Calculated properties

formula & space group & case & method & remark & result \\
\hline
Ni3O2(BO3) & Pbam & - & r2SCAN+U & - & density 5.41 g/cm³; energy above competing phases -28 meV/atom; states at Fermi level 0.13 per eV per atom \\
BiSb$_{3}$S$_{6}$ & P2$_{1}$/m, monoclinic & - & r2SCAN+rVV10 & - & volume 25.0 Å³/atom \\
RbKTe & P4/nmm, tetragonal & - & strained cells' stresses (r2SCAN+rVV10) & - & longitudinal modulus, as AMSET was given it 24 GPa \\
Ho$_{6}$IrO$_{12}$ & R$\bar{3}$, rhombohedral & - & DFT-r2SCAN & - & density 9.07 g/cm³; energy above competing phases -27 meV/atom \\
SrPdIn & Pnma, orthorhombic & - & DFT-r2SCAN & - & shear modulus 24 GPa; Young's modulus 62 GPa \\
Ba3Nb2O7 & I4/mmm & temperature: 300 & Boltzmann equation in PET-OMat, on a structure that the potential relaxed and DFT didn't & without scattering by electrons or spins; metallic, and in good metals electrons carry most of the heat; the lattice part leaves out scattering by electrons, so may be too high & lattice thermal conductivity along b at 300 K by the Boltzmann equation in a learned potential 4.58 W/(m K); lattice thermal conductivity along c at 300 K by the Boltzmann equation in a learned potential 2.52 W/(m K) \\
B2 FeCo & Pm-3m & - & DFT-r2SCAN & - & shear modulus 118 GPa; Young's modulus 297 GPa \\
HfZr2Ge2 & P4/mbm & - & DFT-r2SCAN & - & ratio of the second-greatest to the greatest of the three principal plasma energies 0.85; share of sunlight that a flat surface absorbs 49 %; transmittance of daylight through a film 10 nm thick 26 %; plasmonic quality −ε1/ε2 at 633 nm 0.00; reflectance at 633 nm 46 %; contrast of the reflectance between polarisations at 633 nm 1 points \\
PtSnSe & P2$_{1}$3, cubic & - & DFT-HSE06 & - & complexity factor of the electrons in HSE06 2.5; electron mass in HSE06, in the lightest direction 1.38 mₑ; electron mass in HSE06, in the heaviest direction 1.38 mₑ; least vertical distance from the electrons' band to the next, near its edge, in HSE06 0.00 eV; assured complexity factor of the electrons in HSE06 2.5; assured density-of-states mass of the electrons in HSE06 2.57 mₑ \\
MgHgS2 & P-4m2 & (001) surface & DFT-r2SCAN & - & surface energy 0.26 J/m2 \\
YSc$_{3}$O$_{6}$ & Ia$\bar{3}$, cubic & gap: G0W0 & G0W0 from r2SCAN & - & theoretical least direct gap by G0W0, before the exciton 6.32 eV \\
Ca$_{3}$Ag$_{4}$ & R$\bar{3}$, rhombohedral & - & DFT-r2SCAN & - & volume 24.3 Å³/atom \\
Bi3Te2Se2 & R-3m & - & r2SCAN+rVV10 & - & energy of formation -0.28 eV/atom \\
Bi$_{3}$ScS$_{6}$ & R$\bar{3}$, rhombohedral & - & r2SCAN's bands fitted to HSE06's (with spin-orbit coupling) & - & band gap of the bands used, in HSE06 with spin-orbit coupling 2.00 eV \\
ScGeTe$_{4}$ & P$\bar{1}$, triclinic & - & HSE06+D3 & - & energy of formation -0.57 eV/atom \\
PrCO & C2/m & - & DFT-HSE06 & 4f levels left out & theoretical least direct gap 4.37 eV \\